{"compound": "Li2VF5·H2O", "space_group": "P-1", "method": "r2SCAN+U shifted to the HSE06 gap", "n(589 nm) at 42° from the b axis": 1.43, "index of refraction at 589 nm along a principal axis tilted 34° from a": 1.46, "refractive index at 589 nm at 24° to the c axis": 1.50}
{"compound": "KH3PO3F", "space_group": "P21/c", "method": "r2SCAN shifted to the HSE06 gap", "refractive index nb at 589 nm": 1.47, "RI at 589 nm (close to the ab-plane normal)": 1.48, "index of refraction at 589 nm along a principal axis tilted 5° from a": 1.49}
{"compound": "MgCo2(PO4)2", "space_group": "P21/c, #14", "method": "r2SCAN+U shifted to the HSE06 gap", "refractive index at 589 nm at 53° to the c axis": 1.63, "refractive index nb at 589 nm": 1.66, "index of refraction at 589 nm along a principal axis tilted 23° from a": 1.67}
{"compound": "Tl3HoEr2Te6 (thallium holmium erbium telluride)", "space_group": "C2/m, #12", "method": "r2SCAN+rVV10 shifted to the HSE06 gap", "refractive index nb at 589 nm": 3.45, "na(589 nm)": 3.45, "RI (λ = 589 nm, ⊥ ab plane)": 3.54}
{"compound": "Cs2RbMgF5", "space_group": "Immm", "method": "r2SCAN shifted to the HSE06 gap", "na(589 nm)": 1.52, "refractive index nb at 589 nm": 1.50, "nc(589 nm)": 1.50}
{"compound": "Cs2NpS2Cl2", "space_group": "I4/mmm, #139", "method": "r2SCAN+rVV10 shifted to the HSE06 gap", "no(589 nm)": 2.13, "nc(589 nm)": 1.89}
{"compound": "InCSO3F3", "space_group": "P-1, #2", "method": "r2SCAN+rVV10 shifted to the HSE06 gap", "RI at 589 nm (close to the ab-plane normal)": 1.69, "n(589 nm) at 14° from the b axis": 1.70, "index of refraction at 589 nm along a principal axis tilted 23° from a": 1.73}
{"compound": "K5O2Br", "space_group": "Cmcm, #63", "method": "r2SCAN+rVV10 shifted to the HSE06 gap", "na(589 nm)": 1.81, "refractive index nb at 589 nm": 1.79, "nc(589 nm)": 1.82}
{"compound": "Tl2ThBr4Cl2", "space_group": "C2/m", "method": "r2SCAN+rVV10 shifted to the HSE06 gap", "index of refraction at 589 nm along a principal axis tilted 51° from a": 2.04, "refractive index nb at 589 nm": 2.06, "refractive index at 589 nm at 13° to the c axis": 2.09}
{"compound": "Sr4PI5", "space_group": "C2/m, #12", "method": "r2SCAN+rVV10 shifted to the HSE06 gap", "RI (λ = 589 nm, ⊥ ab plane)": 2.13, "na(589 nm)": 2.15, "refractive index nb at 589 nm": 2.16}
{"compound": "Pb2P2O7", "space_group": "P-1, #2", "method": "r2SCAN shifted to the HSE06 gap", "refractive index at 589 nm at 45° to the c axis": 1.91, "n(589 nm) at 20° from the b axis": 1.91, "index of refraction at 589 nm along a principal axis tilted 44° from a": 1.93}
{"compound": "RaCu3O4", "space_group": "Cmmm", "method": "r2SCAN shifted to the HSE06 gap", "na(589 nm)": 2.68, "refractive index nb at 589 nm": 2.57, "nc(589 nm)": 1.82}
{"compound": "Ra2AtBrF2", "space_group": "P4mm, #99", "method": "r2SCAN shifted to the HSE06 gap + SOC", "no(589 nm)": 1.95, "nc(589 nm)": 1.93}
{"compound": "Mg2CrBr6 (magnesium chromium bromide)", "space_group": "C2/m, #12", "method": "r2SCAN+U+rVV10 shifted to the HSE06 gap", "refractive index at 589 nm at 24° to the c axis": 1.84, "refractive index nb at 589 nm": 1.89, "index of refraction at 589 nm along a principal axis tilted 38° from a": 1.90}
{"compound": "Sr3NbAs3O", "space_group": "Pnma, #62", "method": "r2SCAN+rVV10 shifted to the HSE06 gap", "na(589 nm)": 2.87, "refractive index nb at 589 nm": 4.24, "nc(589 nm)": 4.18}
{"compound": "NZP-type NaZr2(AsO4)3", "method": "r2SCAN shifted to the HSE06 gap", "no(589 nm)": 1.71, "nc(589 nm)": 1.72}
{"compound": "Na2Sc2TeS6", "space_group": "C2/m, #12", "method": "r2SCAN shifted to the HSE06 gap", "RI (λ = 589 nm, ⊥ ab plane)": 2.63, "na(589 nm)": 3.15, "refractive index nb at 589 nm": 3.21}
{"compound": "Na4TiS4 (sodium titanium sulfide)", "space_group": "P-421c, #114", "method": "r2SCAN shifted to the HSE06 gap", "no(589 nm)": 2.19, "nc(589 nm)": 2.13}
{"compound": "SrBiPaO2 (strontium bismuth protactinium oxide)", "space_group": "I4mm, #107", "method": "r2SCAN shifted to the HSE06 gap", "no(589 nm)": 3.62, "nc(589 nm)": 4.76}
{"compound": "C2H6NiO6", "space_group": "P21/c", "method": "r2SCAN+U+rVV10 shifted to the HSE06 gap", "refractive index at 589 nm at 45° to the c axis": 1.57, "refractive index nb at 589 nm": 1.57, "index of refraction at 589 nm along a principal axis tilted 36° from a": 1.65}
{"compound": "NaCeO(AsO4)", "space_group": "C2/c, #15", "method": "r2SCAN shifted to the HSE06 gap", "index of refraction at 589 nm approximately perpendicular to the bc-plane": 1.77, "refractive index nb at 589 nm": 1.79, "refractive index at 589 nm at 4° to the c axis": 1.95}
{"compound": "Na3NbO4 (sodium niobium oxide)", "space_group": "C2/m, #12", "method": "r2SCAN shifted to the HSE06 gap", "refractive index at 589 nm at 34° to the c axis": 1.88, "refractive index nb at 589 nm": 1.88, "index of refraction at 589 nm along a principal axis tilted 15° from a": 1.89}
{"compound": "At2Br", "space_group": "C2, #5", "method": "r2SCAN shifted to the HSE06 gap + SOC", "refractive index n at 589 nm for polarisation normal to (100)": 2.31, "refractive index nb at 589 nm": 3.33, "nc(589 nm)": 4.69}
{"compound": "Ag2HgSnSeS3", "space_group": "Cm, #8", "method": "r2SCAN+rVV10 shifted to the HSE06 gap", "refractive index nb at 589 nm": 2.81, "na(589 nm)": 2.88, "RI (λ = 589 nm, ⊥ ab plane)": 3.02}